Pt$_{4}$Si (P4/nmm) was studied in r2SCAN meta-GGA, where its K$_{0}$ equals 242 GPa.